formula; system; theory; remark; Fermi level above the amorphous InGaZn4O7 VBM at which charge states 0 and -2 have equal formation energy [eV]; E_CBM(a-InGaZn4O7) − ε(0/-2) [eV]; Fermi level above the amorphous Al2O3 VBM at which charge states 0 and -2 have equal formation energy [eV]; E_CBM(a-Al2O3) − ε(0/-2) [eV]
O interstitial near the amorphous Al2O3/amorphous InGaZn4O7 interface; site in a-Al2O3 at 2.3 Å from interface no. 2, coordinated by 3 Al in the 0 state and by 3 Al in the -2 state; HSE06; "one site in one model; the defect moves or rebonds away from this site; not converged with the cell's size; this method missed its lab check"; 1.64; 0.84; 1.61; 3.83